Calculated properties

With r2SCAN+rVV10 shifted to the HSE06 gap, we obtain for C24H20N2O10 (space group No. 1) a refractive index at 589 nm (at 39° from c) of 1.54, a refractive index at 589 nm (at 28° from b) of 1.87 and a refractive index at 589 nm (at 42° from a) of 2.12.
Calculations on SrSO3 (strontium sulfite) (space group No. 11) with r2SCAN shifted to the HSE06 gap yield a refractive index at 589 nm (at 19° from c) of 1.70, a refractive index at 589 nm (along b) of 1.79 and a refractive index at 589 nm (at 35° from a) of 1.80.
With r2SCAN+rVV10 shifted to the HSE06 gap, we obtain for SrHoAgTe3 (space group No. 11) a refractive index at 589 nm (at 18° from c) of 3.13, a refractive index at 589 nm (at 32° from a) of 3.19 and a refractive index at 589 nm (along b) of 3.22.
With r2SCAN shifted to the HSE06 gap, we obtain for ZnV2O6 (zinc metavanadate) (space group No. 15) a refractive index at 589 nm (at 29° from a) of 2.40, a refractive index at 589 nm (at 57° from c) of 2.53 and a refractive index at 589 nm (along b) of 2.78.
With r2SCAN shifted to the HSE06 gap, we obtain for CuNbO3Cl (space group P-1) a refractive index at 589 nm (at 37° from c) of 2.05, a refractive index at 589 nm (at 40° from a) of 2.18 and a refractive index at 589 nm (along b) of 2.27.
With r2SCAN shifted to the HSE06 gap, we obtain for YSiF7 (space group No. 14) a refractive index at 589 nm (perpendicular to the ab plane) of 1.43, a refractive index at 589 nm (along b) of 1.44 and a refractive index at 589 nm (along a) of 1.45.
With r2SCAN shifted to the HSE06 gap, we obtain for SrLaCu2AmO6 (space group No. 107) a refractive index at 589 nm (across c) of 2.96 and a refractive index at 589 nm (along c) of 2.23.
With r2SCAN+rVV10 shifted to the HSE06 gap, we obtain for C28H40N2 (space group No. 2) a refractive index at 589 nm (at 42° from c) of 1.59, a refractive index at 589 nm (at 49° from a) of 1.73 and a refractive index at 589 nm (at 28° from b) of 1.84.
With r2SCAN+rVV10 shifted to the HSE06 gap, we obtain for CaPdCl6 (space group P-31c) a refractive index at 589 nm (across c) of 2.30 and a refractive index at 589 nm (along c) of 2.35.
With r2SCAN+rVV10 shifted to the HSE06 gap, we obtain for BaAg2Cl8 (space group I422) a refractive index at 589 nm (across c) of 2.44 and a refractive index at 589 nm (along c) of 3.27.
Calculations on Rb2Pt3Te4 (space group No. 69) with r2SCAN+rVV10 shifted to the HSE06 gap yield a refractive index at 589 nm (along a) of 3.75, a refractive index at 589 nm (along b) of 3.77 and a refractive index at 589 nm (along c) of 4.59.
With r2SCAN+rVV10 shifted to the HSE06 gap, we obtain for C13H13NO2S (space group No. 2) a refractive index at 589 nm (at 16° from a) of 1.56, a refractive index at 589 nm (at 34° from b) of 1.86 and a refractive index at 589 nm (at 47° from c) of 2.22.
With r2SCAN shifted to the HSE06 gap, we obtain for LiAgMgF4 (space group No. 74) a refractive index at 589 nm (along a) of 1.51, a refractive index at 589 nm (along b) of 1.49 and a refractive index at 589 nm (along c) of 1.50.
Calculations on C10H8O2 (space group No. 4) with r2SCAN+rVV10 shifted to the HSE06 gap yield a refractive index at 589 nm (at 34° from a) of 1.55, a refractive index at 589 nm (at 29° from c) of 2.02 and a refractive index at 589 nm (along b) of 2.18.
With r2SCAN+U+rVV10 shifted to the HSE06 gap, we obtain for K2PbVCl8 (space group No. 10) a refractive index at 589 nm (at 44° from c) of 1.99, a refractive index at 589 nm (along b) of 2.10 and a refractive index at 589 nm (at 42° from a) of 2.30.
With r2SCAN+rVV10 shifted to the HSE06 gap, we obtain for CsHgRuBr6 (space group No. 5) a refractive index at 589 nm (along b) of 2.32, a refractive index at 589 nm (at 7° from a) of 1.76 and a refractive index at 589 nm (nearly perpendicular to the ab plane) of 1.96.
With r2SCAN+rVV10 shifted to the HSE06 gap, we obtain for K2GaCl4F (space group P4/mmm) a refractive index at 589 nm (across c) of 1.67 and a refractive index at 589 nm (along c) of 1.59.
With r2SCAN shifted to the HSE06 gap, we obtain for Cs3AcAs2O6 (space group P-3m1) a refractive index at 589 nm (across c) of 1.87 and a refractive index at 589 nm (along c) of 1.80.
Calculations on FeMo6Se8 (space group No. 1) with r2SCAN shifted to the HSE06 gap yield a refractive index at 589 nm (at 51° from c) of 3.65, a refractive index at 589 nm (at 39° from c) of 4.13 and a refractive index at 589 nm (at 29° from b) of 4.32.
With r2SCAN+rVV10 shifted to the HSE06 gap, we obtain for C11H12AgBrN2 (space group No. 2) a refractive index at 589 nm (at 38° from b) of 1.79, a refractive index at 589 nm (at 35° from a) of 1.90 and a refractive index at 589 nm (at 19° from c) of 1.97.
With r2SCAN+U shifted to the HSE06 gap, we obtain for AgCr(SeO3)2 (space group No. 33) a refractive index at 589 nm (along a) of 2.00, a refractive index at 589 nm (along b) of 2.09 and a refractive index at 589 nm (along c) of 2.05.
With r2SCAN shifted to the HSE06 gap, we obtain for SrTe2O5 (space group No. 14) a refractive index at 589 nm (along b) of 1.85, a refractive index at 589 nm (at 39° from a) of 1.88 and a refractive index at 589 nm (at 14° from c) of 1.98.
With r2SCAN shifted to the HSE06 gap, we obtain for LiBaAgS2 (space group Cmme) a refractive index at 589 nm (along a) of 2.54, a refractive index at 589 nm (along b) of 2.53 and a refractive index at 589 nm (along c) of 2.48.
With r2SCAN shifted to the HSE06 gap, we obtain for Ba3CdTc2O9 (space group No. 164) a refractive index at 589 nm (across c) of 1.28 and a refractive index at 589 nm (along c) of 1.19.
With r2SCAN shifted to the HSE06 gap, we obtain for Cs3NbH8 (space group No. 8) a refractive index at 589 nm (at 10° from c) of 1.83, a refractive index at 589 nm (nearly perpendicular to the bc plane) of 1.84 and a refractive index at 589 nm (along b) of 1.84.
Calculations on RbTiCl4 (space group C2/c) with r2SCAN+U+rVV10 shifted to the HSE06 gap yield a refractive index at 589 nm (at 50° from c) of 1.71, a refractive index at 589 nm (along b) of 1.77 and a refractive index at 589 nm (at 19° from a) of 1.79.
Calculations on La3NpO6Cl3 (space group P63/m) with r2SCAN shifted to the HSE06 gap yield a refractive index at 589 nm (across c) of 2.11 and a refractive index at 589 nm (along c) of 2.18.
With r2SCAN+rVV10 shifted to the HSE06 gap, we obtain for C14H10O4 (space group P2/c) a refractive index at 589 nm (along b) of 1.61, a refractive index at 589 nm (along a) of 1.97 and a refractive index at 589 nm (perpendicular to the ab plane) of 2.09.
With r2SCAN shifted to the HSE06 gap, we obtain for SrZnOS (strontium zinc oxysulfide) (space group No. 36) a refractive index at 589 nm (along a) of 2.19, a refractive index at 589 nm (along b) of 2.06 and a refractive index at 589 nm (along c) of 2.04.
With r2SCAN+rVV10 shifted to the HSE06 gap, we obtain for K2GeSe2S (space group No. 12) a refractive index at 589 nm (along b) of 2.01, a refractive index at 589 nm (at 62° from c) of 2.15 and a refractive index at 589 nm (at 26° from a) of 2.23.
Calculations on Ca3Ti2Si4O14 (space group No. 15) with r2SCAN+U shifted to the HSE06 gap yield a refractive index at 589 nm (nearly perpendicular to the bc plane) of 1.75, a refractive index at 589 nm (along b) of 1.77 and a refractive index at 589 nm (at 9° from c) of 1.85.
Calculations on Nd2MoTe4O14 (space group No. 2) with r2SCAN shifted to the HSE06 gap yield a refractive index at 589 nm (at 16° from b) of 2.02, a refractive index at 589 nm (at 33° from c) of 2.06 and a refractive index at 589 nm (at 15° from a) of 2.12.